Simulation summary

10 µm of 3C-C, doped to 7e15 cm⁻³ / VASP (mBJ) (remark: an upper limit) / log10(J_tunnel) at VBR -20 A/cm²